Simulation summary

PuCaRbCl6 (space group P-31c) was studied in r2SCAN+rVV10, where its spontaneous magnetization equals 0.20 T.
Within r2SCAN, Zn3Pt2 (space group C2/m) is found to have a lightness (L*) of 78, a CIE 1976 a* coordinate of -1, a colour coordinate b* of 5 and a chroma C* of 5.
Within r2SCAN, Nb2HfSb (space group Cmcm) is found to have an elastic modulus c44 of 49.5 GPa, an elastic modulus c55 of 104 GPa and an elastic modulus c66 of 26.3 GPa.
In3AuLa (space group I4mm) was studied in r2SCAN, where its lightness (L*) equals 81, its CIE 1976 a* coordinate equals 1, its colour coordinate b* equals 0.00 and its chroma C* equals 1.
Within r2SCAN, Ni2Hf2P3 (space group C2/m) is found to have an average volume per atom of 15 Å³/atom.
Within r2SCAN+rVV10, 2H-VTe2 (space group P63/mmc) is found to have a position of the reflectivity dip of 580 nm and a dip reflectance of 40 %.
Ag4Mg4Ba (space group I4/m) was studied in r2SCAN, where its imaginary part of the interband dielectric function at 0.5 eV equals 90, its imaginary part of the interband dielectric function at 0.75 eV equals 39, its imaginary part of the interband dielectric function at 1 eV equals 33, its imaginary part of the interband dielectric function at 1.25 eV equals 22, its imaginary part of the interband dielectric function at 1.5 eV equals 13 and its imaginary part of the interband dielectric function at 2 eV equals 8.4.
C34H22N4O8 (space group P-1) was studied in r2SCAN+rVV10, where its per-atom electron population of the occupied N(2p) states equals 3.5 and its normalized first moment of the occupied N 2p projected density of states about the VBM equals -4.89 eV.
SnAu4Ca2Ge3 (space group P-4m2) was studied in r2SCAN, where its real part ε_1 of the complex permittivity for 633 nm light equals -2.2 and its imaginary permittivity ε″ at 633 nm equals 9.6.
CuCaSrO3 (space group Imm2) was studied in r2SCAN, where its elastic modulus c44 equals 90.8 GPa, its elastic modulus c55 equals 45.1 GPa and its elastic modulus c66 equals 48.5 GPa.
Within r2SCAN, Pa4Na3RbO12 (space group Im-3) is found to have an average Rb Bader charge of 0.82 e, an average Na Bader charge of 0.89 e, an average Pa Bader charge of 2.96 e and an average O Bader charge of -1.28 e.
Li3ZnGa (space group P21/m) was studied in r2SCAN, where its C_abs/V of a small sphere in water (400–700 nm) equals 21 μm²/μm³ and its C_abs/V of a small sphere in water (700–1350 nm) equals 7.2 μm²/μm³.
NaPu3Cl8 (space group R-3m) was studied in HSE06, where its calculated E_gap equals 0.0 eV.
VPb3Br8 (space group R-3m) was studied in HSE06, where its largest absolute integrated magnetization in any V atomic sphere equals 2.63 μB.
BiY6Te5 (space group C2/m) was studied in r2SCAN+rVV10, where its E_form equals -1.5 eV per atom.
Within r2SCAN, LaTiPt2Al (space group I-4m2) is found to have a calculated E_g (with SOC) of 0.00 eV.
Sc6As2P3Se (space group C2/m) was studied in r2SCAN, where its reflectance (λ = 450 nm) equals 38 %, its reflectance (λ = 550 nm) equals 39 %, its reflectance (λ = 633 nm) equals 39 % and its reflectance (λ = 650 nm) equals 38 %.
Within r2SCAN, Al8HfY3 (space group R3m) is found to have a V_zz(Hf) of -0.32 ×10²¹ V/m², an EFG asymmetry parameter η at the Hf site of 0.00, an unsigned quadrupole coupling constant (QCC) of Hf of 26.0 MHz and a position of the highest-frequency peak in the hafnium NQR spectrum of 5.58 MHz.
Within r2SCAN+U, V2SbO6 (space group P4_2nm) is found to have a valence-band separation E_v1 − E_v2 within the VBM spin channel of 0.74 eV.
Within r2SCAN, CrCmOS2 (space group C2/m) is found to have an average Cr Bader charge of 1.48 e, a ⟨q_Bader⟩(Cm) of 1.99 e, an average O Bader charge of -1.30 e and an average S Bader charge of -1.09 e.
LaNi2SbAs (space group P4/nmm) was studied in r2SCAN, where its 4p-projected local density of states at the Fermi level per eV per arsenic atom equals 0.18.
Within r2SCAN, LaBiF6 (space group Amm2) is found to have a V_zz(La) of 9.71 ×10²¹ V/m², an EFG asymmetry parameter η at the La site of 0.47, an unsigned quadrupole coupling constant (QCC) of La of 48.4 MHz, a position of the highest-frequency peak in the lanthanum NQR spectrum of 10.1 MHz, a V_zz(Bi) of -8.14 ×10²¹ V/m² and an EFG asymmetry parameter η at the Bi site of 0.34.
Within r2SCAN+rVV10, Cs3H2I3 (space group P-1) is found to have an electron band mass of 0.47 m_e.
Ca2Ag4GaAl3 (space group P-4m2) was studied in r2SCAN, where its position of the reflectivity dip equals 740 nm and its dip reflectance equals 73 %.